First-principles data

Within DFT (PBEsol), the band of the antisymmetric Si-Cl stretch of Cl bonded to Si (3 modes per cell) at the reacting site before the step O-Si(SiCl3)Cl2* + H2O → O-Si(SiCl3)Cl(OH)* + HCl (earlier: Si2Cl6 binds at O-H and loses Cl as HCl; SiCl3 = trichlorosilyl) on amorphous InGaZnO<sub>4</sub> surface with 6.9 OH groups per nm² (1.2 nm² supercell) (remark: not checked against measurements; one small patch, and a learned potential made the glass; rough, from few k-points) is found to have an infrared band strength per cell, summed over the two in-plane axes of 310 km/mol. Within DFT (PBEsol), an isolated Bi adatom at the A-type step (square microfacet) of Zn(0001) (remark: the same calculation in r2SCAN+rVV10 missed its lab check on barriers) is found to have an E<sub>d</sub> on the upper terrace (hop mechanism) of 0.096 eV, an activation energy for adatom hopping along the foot of the step of 0.440 eV, an E<sub>a</sub> for step descent by hopping (initial state at the upper step edge) of 0.036 eV, a Schwoebel barrier for hopping over the step edge (descent saddle less terrace saddle) of -0.059 eV, a step-descent barrier by exchange, from the upper step edge of 0.036 eV and a step-edge (Ehrlich–Schwoebel) barrier for interlayer exchange, descent saddle minus terrace saddle of -0.059 eV. Within r2SCAN+rVV10, tetragonal (P42/nmc) Hf0.5Zr0.5O2 with La on 12.5% of the cation sites and Mo on 6.25% of the cation sites (stress-free, one quasi-random Hf13Zr13La4Mo2O64 cell) (remark: the tetragonal cell is distorted, and is tetragonal only on average) is found to have a Mo effective coordination number of 4.5, a mean bond length of molybdenum atoms of 1.836 Å, an O effective coordination number of 3.0 and a mean bond length of oxygen atoms of 2.117 Å. Within HSE06 ΔSCF on r2SCAN geometries, Zr replacing Y paired with F replacing O in cubic yttrium sesquioxide [Ia-3] (charge 0, on the Y site with 6 O at 2.25 to 2.33 Å, atom: F with 3 Y at 2.25 to 2.38 Å and 2 O at 2.80 to 2.86 Å, part of the defect) (remark: such values missed their lab check, which had only other elements) is found to have a ΔE<sub>B</sub>(F 1s) relative to F_O (q = +1) of -1.03 eV. Within LAK on r2SCAN geometries, an O atom (bonded to 1 In, 1 Ga and 2 Zn; 2.78 Å from the defect) at interstitial H (charge -1; as H on metal; nearest metals In at 1.8 Å, In at 2.3 Å, Ga at 2.4 Å, Ga at 2.7 Å and Ga at 3.1 Å) in amorphous In-Ga-Zn oxide (In:Ga:Zn = 1:3:2) (remark: such values missed their lab check; a learned potential made the glass; usually not the lowest form at this charge; includes a lasting rearrangement of the glass; the sign means little, as η is near 1) is found to have a ¹⁷O quadrupole coupling constant (C_Q) of -3.39 MHz. Within DFT (r2SCAN), an O atom (bonded to 1 In, 1 Ga and 2 Zn; 2.54 Å from the defect) at an O vacancy holding two H (charge 0; as two H on metals; the missing O was bonded to 3 In and 1 Zn; nearest metals In at 2.0 Å, Zn at 2.3 Å, In at 2.5 Å, In at 2.5 Å and Zn at 2.6 Å) in amorphous In-Ga-Zn oxide (In:Ga:Zn = 2:1:3) (remark: such values missed their lab check; a learned potential made the glass) is found to have a ¹⁷O quadrupole coupling constant (C_Q) of 2.11 MHz and an EFG asymmetry parameter η of 0.14. Within ωB97M-V//r2SCAN+rVV10, the etch step *HfF3 + HF(g) → *HfF3-F + H (on 1 OH), where F is shared with Hf (HF splitting its H-F bond; once the site has reacted with 3 HF) on uncovered monoclinic HfO<sub>2</sub> (001) (surface unit cell of 1.06 nm²) (remark: not checked against measurements; the surface is metastable, as it has a lower form) is found to have a ΔE<sub>ads</sub> before reaction (negative if bound) of -0.59 eV and a reaction energy referenced to the separated reactants of -1.30 eV. Within DFT (r2SCAN), a Ga atom (bonded to 4 O; 3.04 Å from the defect) at an O vacancy (charge +2; the missing O was bonded to 1 Ga and 2 Zn; nearest metals Zn at 2.4 Å, Zn at 2.5 Å, Ga at 3.0 Å, Zn at 3.1 Å and Ga at 3.3 Å) in amorphous 1:1:2 indium-gallium-zinc oxide (remark: such values missed their lab check; a learned potential made the glass; the sign means little, as η is near 1) is found to have a ⁷¹Ga NMR quadrupolar coupling parameter C_Q of 17.8 MHz and an EFG asymmetry parameter η of 0.94. Al/Ru-terminated RuAl(110) with an adlayer of P atoms (1.01 nm² surface supercell) was studied in RPBE//rev-vdW-DF2 (remark: not checked against measurements), where its average formation energy per adsorbed species at 1.0 per square nanometre, relative to PH<sub>3</sub> and H<sub>2</sub> in the gas phase equals -1.62 eV, its average formation energy per adsorbed species at 3.9 per square nanometre, relative to PH<sub>3</sub> and H<sub>2</sub> in the gas phase equals -1.64 eV, its average formation energy per adsorbed species at 5.9 per square nanometre, relative to PH<sub>3</sub> and H<sub>2</sub> in the gas phase equals -1.31 eV, its average formation energy per adsorbed species at 7.9 per square nanometre, relative to PH<sub>3</sub> and H<sub>2</sub> in the gas phase equals -1.14 eV, its average formation energy per adsorbed species at 9.9 per square nanometre, relative to PH<sub>3</sub> and H<sub>2</sub> in the gas phase equals -1.02 eV and its average formation energy per adsorbed species at 11.8 per square nanometre, relative to PH<sub>3</sub> and H<sub>2</sub> in the gas phase equals -0.84 eV. Within DFT (r2SCAN), an O atom (bonded to 4 In; 2.52 Å from the defect) at an O vacancy holding one H (charge -1; as H on metal; the missing O was bonded to 4 In; nearest metals In at 2.0 Å, In at 2.1 Å, In at 2.3 Å, In at 2.4 Å and In at 3.8 Å) in amorphous In-Ga oxide (In:Ga = 1:1) (remark: not checked against measurements; a learned potential made the glass; it may ionize in a larger cell; metals trap two of the electrons, and in HSE06 such forms are almost never as stable as charge +1; without the cell's charged background, about 0.2 eV higher per unit of positive charge; with the core hole its sign may differ) is found to have an O 1s binding energy shift in the initial-state approximation, relative to the O mean in the pristine film of 0.25 eV and an initial-state contribution to the O 1s binding energy shift, referenced to the same atom with no defect present of 0.23 eV. a single Co adatom on Mo(110) with Pd in a quarter of its top layer was studied in transition-state theory on RPBE with r2SCAN+rVV10's prefactor (remark: not checked against measurements; functionals disagree on its spin; the added element's arrangement is assumed; the prefactor is assumed, and may be tenfold off), where its single-path rate of place exchange between adatom and surface atom at 25 °C equals 32 s⁻¹, its single-path rate of place exchange between adatom and surface atom at 100 °C equals 5100 s⁻¹, its single-path rate of place exchange between adatom and surface atom at 250 °C equals 1.7e+06 s⁻¹ and its single-path rate of place exchange between adatom and surface atom at 400 °C equals 4.1e+07 s⁻¹. A Zn atom (bonded to 4 O; 2.51 Å from the defect) at an O vacancy (charge +2; the missing O was bonded to 2 Ga and 1 Zn; nearest metals Ga at 1.8 Å, Zn at 2.5 Å, Ga at 2.6 Å, Ga at 2.7 Å and Ga at 3.4 Å) in amorphous oxide of Ga and Zn in the atomic ratio 1:1 was studied in HSE06 on r2SCAN geometries (remark: such values missed their lab check; a learned potential made the glass; includes a lasting rearrangement of the glass), where its ⁶⁷Zn quadrupolar coupling constant C_Q equals -24.4 MHz. Within r2SCAN+rVV10//rev-vdW-DF2, the reaction Al(iPr-amd)(CH3)2* → Al(iPr-amd)(CH3)* + CH3* on Al-terminated NiAl(100) (iPr-amd: N,N'-diisopropylacetamidinate) (remark: the same calculation in rev-vdW-DF2 missed its lab check) is found to have a transition-state energy relative to the adsorbed reactant of 0.51 eV and an E<sub>TS</sub> relative to the gas-phase reactant of -2.02 eV. Within LAK on r2SCAN geometries, a Zn atom (neighbours O at 1.88, 1.93 and 2.00 Å; nearest metal Zn at 2.63 Å; 1.56 Å from the defect) at an O vacancy with one H 4.0 Å away (charge 0; as H on metal; the missing O was bonded to 1 Ga and 3 Zn; the metals nearest to the vacant site are Zn at 1.6 Å, Zn at 1.7 Å, Zn at 1.8 Å, Zn at 3.5 Å and Zn at 3.5 Å) in amorphous 1:3:6 indium-gallium-zinc oxide (remark: not checked against measurements; a learned potential made the glass; the isotropic part lacks core polarization; this form is never the stable one in HSE06) is found to have an a<sub>iso</sub>(⁶⁷Zn) of 44.9 MHz, a ⁶⁷Zn hyperfine tensor eigenvalue closest to zero of 31.8 MHz, a zinc-67 principal hyperfine parameter A of intermediate magnitude of 40.6 MHz and a largest-magnitude principal value of the ⁶⁷Zn hyperfine tensor of 62.2 MHz. Within LAK on r2SCAN geometries, beta-Ga<sub>2</sub>O<sub>3</sub> (C2/m) containing 1.6×10²¹ rhenium atoms per cubic centimeter in place of 4.17% of its gallium atoms (ordered neutral dopants, site CN = 6 (O neighbors), undoped-host lattice (r2SCAN), site sym. m, w/o SOC) (remark: not checked against measurements) is found to have a theoretical energy gap of the pure host crystal of 3.243 eV. gaseous WO2(CH3S)Cl was studied in ωB97X-D3(BJ), where its μ equals 3.62 D.